{"formula": "NaScAg2Cl6", "sg": "R3", "xc": "r2SCAN", "volume [Å³/atom]": 23.8}
{"formula": "CsNiO2", "sg": "Cmcm", "case": "spins alternating (110) planes", "xc": "r2SCAN", "volume [Å³/atom]": 21.8}
{"formula": "Ag3NbS3Te", "sg": "R3m", "xc": "HSE06", "volume [Å³/atom]": 29.6}
{"formula": "BiO4Sc", "sg": "No. 65", "xc": "r2SCAN", "volume [Å³/atom]": 13.0}
{"formula": "MoS4Se2Ta2", "sg": "No. 187", "case": "biaxially strained by +1.5% in the (0001) plane", "xc": "rev-vdW-DF2", "volume [Å³/atom]": 20.7}
{"formula": "AuPdSn", "sg": "No. 160", "xc": "PET-OMat-S (machine-learned potential)", "volume [Å³/atom]": 21.2}
{"formula": "Al5As2N3", "sg": "No. 139", "xc": "PBEsol", "volume [Å³/atom]": 13.0}
{"formula": "AuInNi2Sb", "sg": "No. 156", "xc": "vdW-DF-cx", "volume [Å³/atom]": 16.9}
{"formula": "LiMgPdSn-type CoCrFeGe", "case": "biaxially strained by -1.6% in the (001) plane", "xc": "MACE-MPA-0 (machine-learned potential)", "volume [Å³/atom]": 11.7}
{"formula": "Hf3N6Sc2Y", "sg": "No. 12", "case": "biaxially strained by +3% in the (010) plane", "xc": "r2SCAN", "volume [Å³/atom]": 12.5}
{"formula": "MnMoTa2", "sg": "No. 225", "xc": "r2SCAN", "volume [Å³/atom]": 15.5}
{"formula": "Ge2CdS2Te", "sg": "P-3m1", "xc": "r2SCAN", "volume [Å³/atom]": 22.2}
{"formula": "Cs2H5In", "sg": "No. 123", "xc": "PBEsol", "volume [Å³/atom]": 20.9}
{"formula": "Cl6SnZn", "sg": "No. 147", "xc": "PBEsol", "volume [Å³/atom]": 24.6}
{"formula": "WZn2Zr5", "sg": "No. 139", "case": "biaxially strained by -3% in the (110) plane", "xc": "CHGNet 0.3.0 (machine-learned potential)", "volume [Å³/atom]": 19.8}
{"formula": "C2Fe2Sm", "sg": "No. 139", "case": "biaxially strained by -1.5% in the (100) plane", "xc": "PBEsol", "volume [Å³/atom]": 11.3}
{"formula": "HfNi2Zn", "sg": "P4/mmm", "xc": "r2SCAN", "volume [Å³/atom]": 13.8}
{"formula": "BeMg2Te5Zn2", "sg": "No. 119", "case": "-2.4% uniaxial strain parallel to [110]", "xc": "HSE06", "remark": "doubtful: the cell may not be fully relaxed", "volume [Å³/atom]": 29.0}
{"formula": "Ni3Ti2", "sg": "No. 63", "case": "+3% uniaxial strain parallel to [100]", "xc": "SG4", "volume [Å³/atom]": 12.6}
{"formula": "IrCo5Ni", "sg": "I4mm", "xc": "r2SCAN", "volume [Å³/atom]": 11.4}
{"formula": "Co3Mg2Ti2", "sg": "No. 160", "xc": "r2SCAN", "volume [Å³/atom]": 14.9}
{"formula": "CGaTa2 MAX phase", "case": "biaxially strained by -2% in the (0001) plane", "xc": "BLYP", "volume [Å³/atom]": 14.7}
{"formula": "Co2MgSi", "sg": "No. 225", "xc": "PBEsol", "volume [Å³/atom]": 11.2}
{"formula": "Pb2ScBiO6", "sg": "Fm-3m", "xc": "SevenNet-0 (machine-learned potential)", "volume [Å³/atom]": 14.6}